- reaction Si2Cl6* → 2 SiCl3* on Ni/Si-terminated NiSi(111) precovered with 1.9 (EtCp) per nm², surface cell area 1.54 nm²: harmonic transition-state theory on RPBE//rev-vdW-DF2 (remark: a lower path, on which other bonds change too, may exist; no saddle, and the path may rise further; may be too fast, as any rise to the separated fragments isn't counted; the reactant is unbound in this method, so this means little) log₁₀ of the forward rate constant kf (s⁻¹) at 200 °C -8.2, log₁₀ of the forward rate constant kf (s⁻¹) at 300 °C -4.3, log₁₀ of the forward rate constant kf (s⁻¹) at 400 °C -1.5
- monoclinic ZrO2 (P21/c), Sc on Zr's site next to interstitial H, charge 0, atom: Sc with 7 O at 2.10 to 2.21 Å and 1 H at 2.24 Å, part of the defect: r2SCAN ΔSCF (remark: such values missed their lab check, which had only other elements) Sc 2p core-level binding energy shift relative to substitutional Sc on the Zr site in charge state -1 0.27 eV, Sc 2p initial-state CLS vs. Sc_Zr (q = -1) 0.29 eV, core-hole screening contribution to the Sc 2p binding-energy shift with respect to substitutional Sc_Zr with charge -1 -0.02 eV